Calculated properties

Q: What does GGA-PBEsol give for La2CoNiO6 in R-3 (remark: doubtful; without LO-TO splitting)?
A: The maximum zone-center phonon frequency (no LO-TO splitting) is 564 cm^-1.

Q: What does HSE06 give for InPO4 in Cmmm, orthorhombic (shear strain of +1.8% between the [010] and [100] directions) (remark: without LO-TO splitting)?
A: The maximum zone-center phonon frequency (no LO-TO splitting) is 898 cm^-1.